DFT results

## Mo2GeSi3(010) slab (Amm2), 4.6 Å thick film
r²SCAN results
DOS within ~0.2 eV of E_F: 0.579 states/eV per atom

## GaInAsBi(11-20) slab (P3m1), 8.7 Å thick film
LDA results
ionization potential (IP): 4.79 eV

## MgZn2O3 (P3m1), (11-20) surface, 6.4 Å film
LDA results
EA: 4.12 eV

## InGaAl2Sb4 (Cm), (010) surface, 8.8 Å film
LDA results
EA: 4.13 eV

## TaWS2Se2 (Cm)
PBE+D3(BJ) results
average volume per atom: 19.3 Å3/atom

## Ag2Al3, (001)-oriented film, ~10 Å thick, indexed on the ordered crystal's axes, outermost Al replaced by Ga
revPBE results
remark: doubtful
DOS within ~0.2 eV of E_F: 0.441 states/eV per atom

## Si2GeSn(11-20) slab (R3m), H-passivated thin film, t = 8.2 Å
PBE results
excess energy per unit surface area vs. the bulk and free H2 molecules: 0.121 J/m2

## L12 Cu3Au (Pm-3m), (111) surface, 6.4 Å film
WC results
γ_surf: 1.73 J/m2

## WVSe3S, free-standing 2D crystal
PBEsol results
formation energy: -0.70 eV/atom

## zinc-blende InP (F-43m), (110) surface, 10.4 Å film
PBEsol results
ionization potential (IP): 5.18 eV
lab value: ionisation energy 5.68 eV (single crystal, (110) face, photoelectric threshold)

## TiVO4 (Pnc2)
MACE-MPA-0 (machine-learned potential) results
average volume per atom: 10.5 Å3/atom

## RbAu4In2(101) slab (I4/mcm), 9.1 Å thick film
PBEsol results
DOS within ~0.2 eV of E_F: 0.368 states/eV per atom

## Ta2SiGe (Imm2), Sb_Si, 1-in-8 replacement
PBE results
cell parameter a: 3.236 angstrom
b-axis lattice constant: 8.097 angstrom
c-axis length: 5.153 angstrom
average distance from the impurity site to the 12 nearest atoms: 2.962 angstrom
per-atom volume change ΔV/V_0: 1.744 %

## In2ICl, free-standing 2D crystal
vdW-DF-cx results
EA: 2.89 eV

## InAlSbAs (P3m1), neutral V_In (next to 4 Sb), 36-atom cell, chemical potentials of the pure elements
PBEsol+D3(BJ) results
remark: doubtful: it includes the strain energy of another functional's geometry
defect formation energy: 1.58 eV

## Pb3ZrHfSnO9 (Pm)
PBEsol results
average volume per atom: 14.1 Å3/atom

## titanium monosilicide (Cmmm)
LDA results
DOS within ~0.2 eV of E_F: 0.539 states/eV per atom

## La4As3N (Pm-3m)
RPBE results
calculated electronic band gap: 0.00 eV

## rock-salt manganese(II) oxide(001) slab, 11.1 Å thick film
MACE-MPA-0 (machine-learned potential) results
remark: not the ground state
γ_surf: 0.61 J/m2

## AuAg (R-3m)
EAM (force field) results
average volume per atom: 16.8 Å3/atom

## ZrWSi(010) slab (Ima2), 12.5 Å thick film
PW91 results
WF: 3.06 eV

## Sr2HfTiO6(100) slab (I4/m), 11.3 Å thick film
PBE results
EA: 3.08 eV

## rhombohedral bismuth(11-20) slab, 13.7 Å thick film
PBE results
WF: 4.03 eV
lab value: Bi (A7, R-3m): work function 4.28 eV (thermionic)

## TaNbN (P1)
RPBE results
DOS within ~0.4 eV of E_F: 0.391 states/eV per atom